Simulation summary

Within ωB97M-V/SMD//B3LYP-D4, the aqueous cleavage of the Si-O bond of Si(OH)3-OH by HF with HCl (associative route in 1 M pre-associated etchant with 3 extra explicit solvent waters) (remark: this method missed its lab check) is found to have a Gibbs free energy change from the isolated reactants to transition state 3 (silicon–oxygen bond scission) at 25 °C of 12.8 kJ/mol and a G(product complex) − G(separated reactants) at 25 °C of -14.6 kJ/mol.
H3PO4-promoted hydrolytic cleavage of the Si–O bond of SiF3-OSi(NH2)3 (a cluster representing silicon oxynitride) in water (extra explicit waters: 3, etchant: 1 M, mechanism: associative) was studied in r2SCAN-D4/SMD//B3LYP-D4 (remark: this method missed its lab check; in ωB97M-V/SMD it lies below a neighboring minimum, so is no barrier from that side), where its ΔG(separated reactants → H-transfer TS3) at 25 °C equals -39.7 kJ/mol and its TS4 Gibbs energy ΔG referenced to the separate reactants at 25 °C (transfer of hydrogen) equals -15.6 kJ/mol.
Si–H bond scission by OH⁻(aq) in the SiGe model cluster SiH(GeH3)F–H (extra explicit waters: 3, etchant: 1 M, mechanism: associative) was studied in DLPNO-CCSD(T)/CBS//B3LYP-D4 plus ωB97M-V/SMD solvation (remark: this method missed its lab check; in ωB97M-V/SMD it lies below a neighboring minimum, so is no barrier from that side), where its ΔG(separated reactants → H-transfer TS3) at 25 °C equals 14.6 kJ/mol.
the rupture of the Si–N linkage upon OH⁻ attack on Si(NHSiH3)2(NH2)–NHSiH3 (a molecular model of silicon nitride) in aqueous media (extra explicit waters: 3, etchant: 1 M, mechanism: associative) was studied in LC-ωPBE-D3(BJ)/SMD//B3LYP-D4 (remark: this method missed its lab check; in ωB97M-V/SMD it lies below a neighboring minimum, so is no barrier from that side), where its Gibbs free energy change from the isolated reactants to transition state 3 (silicon–nitrogen bond scission) at 25 °C equals 57.5 kJ/mol.
the aqueous cleavage of the Ga-As bond of Ga(OH)2(H2O)-AsH2 (a cluster model of GaAs) by H3PO4 (3 further explicit waters, etchant at 1 mol/L, a path on which the metal first binds the new group) was studied in ωB97M-V/SMD//B3LYP-D4 (remark: this method missed its lab check; in ωB97M-V/SMD it lies below a neighboring minimum, so is no barrier from that side; includes the metal's uptake of water; the metal may hold too few waters), where its Gibbs free energy change from the isolated reactants to transition state 3 (gallium–arsenic bond scission) at 25 °C equals -4.9 kJ/mol.
Within PBE0-D3(BJ)/SMD//B3LYP-D4, H3PO4-induced Sn–O bond scission in Sn(OH)3-OSi(OH)3 (a cluster representing tin silicate) in water (3 additional explicit water molecules, 1 M etchant, pathway in which the metal first binds the incoming group) (remark: this method missed its lab check; the vibrations don't confirm a saddle; includes the metal's uptake of water; the metal may hold too few waters; forms with a further bridge, which can be much lower, were left out) is found to have a Gibbs free energy change from the isolated reactants to transition state 3 (tin–oxygen bond scission) at 25 °C of -17.0 kJ/mol.
Within LC-ωPBE-D3(BJ)/SMD//B3LYP-D4, the aqueous cleavage of the Si-H bond of Si(GeH3)2(SiH3)-H (a cluster model of SiGe) by OH⁻ (3 further explicit waters, etchant at 1 mol/L, associative path) (remark: this method missed its lab check; in ωB97M-V/SMD it lies below a neighboring minimum, so is no barrier from that side) is found to have a ΔG(separated reactants → H-transfer TS3) at 25 °C of 65.0 kJ/mol.
Si-N bond breaking by F⁻(aq) in SiCN modeled as a Si(CH3)(OH)2-NHSiH3 cluster (extra explicit waters: 3, etchant: 1 M, mechanism: associative) was studied in ωB97M-V/C-PCM//B3LYP-D4 (remark: this method missed its lab check; in ωB97M-V/SMD it lies below a neighboring minimum, so is no barrier from that side), where its ΔG(TS3, Si–N cleavage + H transfer) vs. separated reactants at 25 °C equals 61.9 kJ/mol.